We ran DFT (r2SCAN) on Zr substituting for Nb in TaNbN2 (Imm2) (20% Zr) and found that its a is 2.908 Å, its unit cell dimension b is 2.910 Å, its c-axis length is 10.37 Å, its average of the 6 shortest interatomic distances from the doping site is 2.281 Å and its relative change in mean atomic volume is 1.128 %. We ran DFT (r2SCAN) on a rubidium atom occupying a barium lattice site (Rb_Ba) in Ruddlesden-Popper dibarium stannate (I4/mmm, tetragonal) (1-in-10 replacement) and found that its a is 4.164 Å, its c-axis length is 13.34 Å, its average of the 9 shortest interatomic distances from the doping site is 2.971 Å and its relative change in mean atomic volume is 0.496 %. When ZrYSe3 (P-1, triclinic) is calculated with DFT (r2SCAN), the a is 3.887 Å, the unit cell dimension b is 7.808 Å and the c-axis length is 8.077 Å. We ran hybrid DFT (HSE06) on a silicon atom occupying a boron lattice site (Si_B) in SrLiBO3 (P21/c, monoclinic) (1-in-4 replacement) and found that its a is 6.715 Å, its unit cell dimension b is 6.805 Å, its c-axis length is 7.811 Å, its average of the 3 shortest interatomic distances from the doping site is 1.613 Å and its relative change in mean atomic volume is 4.907 %. When an indium atom occupying a zinc lattice site (In_Zn) (9-fold site) in Sn2Zn3Pt2 (P63/mmc, hexagonal) (1-in-18 replacement) is calculated with DFT (r2SCAN), the a is 4.367 Å, the c-axis length is 15.58 Å, the average of the 9 shortest interatomic distances from the doping site is 2.803 Å and the relative change in mean atomic volume is 1.280 %. When SnNi2Ti2 (P42/mnm, tetragonal) is calculated with DFT (r2SCAN), the a is 6.766 Å, the c-axis length is 6.413 Å, the ρ is 7.507 g/cm^3, the average nearest-neighbor distance ⟨d_NN⟩ is 2.524 Å and the min. internuclear distance is 2.445 Å. When La substituting for Sr in Ba2SrIn (P4/mmm) (1 in 8) is calculated with DFT-PBEsol, the a is 4.221 Å, the c-axis length is 10.19 Å, the average of the 12 shortest interatomic distances from the doping site is 4.219 Å and the relative change in mean atomic volume is -1.709 %. When ScNiAl4 (P21/m) is calculated with DFT (r2SCAN), the a is 3.955 Å, the unit cell dimension b is 6.530 Å and the c-axis length is 7.695 Å.